Simulation summary

| compound | case | method | remark | result |
|---|---|---|---|---|
| amorphous In2O3 (a-In2O3) | In atom (bonded to 6 O; 3.50 Å from the defect) at interstitial H (charge -1; as H on metal; nearest metals In at 1.9 Å, In at 2.8 Å, In at 2.8 Å, In at 3.1 Å and In at 3.5 Å) | r²SCAN | such values missed their lab check, which had only other elements; a learned potential made the glass; usually not the lowest form at this charge | quadrupole coupling C_Q of ¹¹⁵In 129 MHz; field-gradient asymmetry η 0.71 |
| amorphous In-Zn mixed oxide with a molar In-to-Zn ratio of 2:1 | In atom (bonded to 4 O; 2.57 Å from the defect) at interstitial H (charge +1; as a hydroxyl; nearest metals In at 2.6 Å, In at 2.6 Å, In at 2.6 Å, In at 2.7 Å and Zn at 2.8 Å) | HSE06 on r²SCAN geometries | such values missed their lab check, which had only other elements; a learned potential made the glass; includes a lasting rearrangement of the glass; the sign means little, as η is near 1 | quadrupole coupling C_Q of ¹¹⁵In -423 MHz |
| amorphous InGaZnO4 (cooled at 3 K/ps) | In atom (bonded to 6 O; 3.58 Å from the defect) at an O vacancy holding one H (charge -1; as H on metal; the missing O was bonded to 2 Ga and 2 Zn; nearest metals Ga at 1.6 Å, Zn at 1.7 Å, Zn at 2.0 Å, Ga at 2.5 Å and Zn at 3.4 Å) | r²SCAN | such values missed their lab check, which had only other elements; a learned potential made the glass; it may ionize in a larger cell; metals trap two of the electrons, and in HSE06 such forms are almost never as stable as charge +1 | quadrupole coupling C_Q of ¹¹⁵In 151 MHz; field-gradient asymmetry η 0.77 |
| amorphous multicomponent oxide with In, Ga and Zn cations in a mole ratio of 3:1:1 | In atom (bonded to 6 O at 2.11 to 2.30 Å), defect-free, quenched sample 5 | r²SCAN with semicore states | such values missed their lab check, which had only other elements; a learned potential made the glass | quadrupole coupling C_Q of ¹¹⁵In 180 MHz |
| amorphous In-Ga-Zn oxide (In:Ga:Zn = 5:1:3) | In atom (with a share of the trapped electrons; neighbours O at 2.11, 2.19, 2.20 and 2.22 Å; nearest metal In at 2.96 Å; 1.9 Å from the defect) at an O vacancy (charge 0; the missing O was bonded to 4 In; nearest metals In at 1.8 Å, In at 1.9 Å, In at 1.9 Å, In at 3.6 Å and In at 3.7 Å) | r²SCAN | such values missed their lab check, which had only other elements; a learned potential made the glass | quadrupole coupling C_Q of ¹¹⁵In 247 MHz; field-gradient asymmetry η 0.72 |
| amorphous multicomponent oxide with In, Ga and Zn cations in a mole ratio of 2:1:2 | In atom (bonded to 6 O at 2.10 to 2.24 Å), defect-free, quenched sample 5 | r²SCAN with semicore states | such values missed their lab check, which had only other elements; a learned potential made the glass | quadrupole coupling C_Q of ¹¹⁵In 149 MHz |
| amorphous multicomponent oxide with In, Ga and Zn cations in a mole ratio of 3:2:1 | In atom (with a share of the trapped electrons; neighbours O at 2.13, 2.14, 2.37 and 2.54 Å; nearest metal In at 2.88 Å; 3.0 Å from the defect) at interstitial H (charge -1; as a hydroxyl; nearest metals Zn at 2.4 Å, Zn at 2.6 Å, Ga at 2.7 Å, In at 2.7 Å and In at 3.0 Å) | HSE06 on r²SCAN geometries | such values missed their lab check, which had only other elements; a learned potential made the glass; metals trap two of the electrons, and in HSE06 such forms are almost never as stable as charge +1; includes a lasting rearrangement of the glass | quadrupole coupling C_Q of ¹¹⁵In 475 MHz; field-gradient asymmetry η 0.62 |
| amorphous In-Ga-Zn oxide (In:Ga:Zn = 1:3:6) | In atom (bonded to 5 O; to 6 O without the defect; 2.21 Å from the defect) at an O vacancy (charge 0; the missing O was bonded to 1 In, 1 Ga and 2 Zn; nearest metals Zn at 1.6 Å, Zn at 1.7 Å, In at 2.2 Å, Ga at 2.4 Å and Zn at 2.8 Å) | r²SCAN | such values missed their lab check, which had only other elements; a learned potential made the glass | quadrupole coupling C_Q of ¹¹⁵In -275 MHz; field-gradient asymmetry η 0.61 |